Computed values

| Formula | Symmetry | Case | Theory | Result |
|---|---|---|---|---|
| Ti2CN | R-3m, no. 166 | in the Zr2CN lattice | LDA | calculated bandgap energy 0.00 eV |
| TiTaSi4 | Amm2, no. 38 | - | LDA | D(E) averaged from about 0.2 eV below to about 0.2 eV above EF 0.418 states/eV per atom |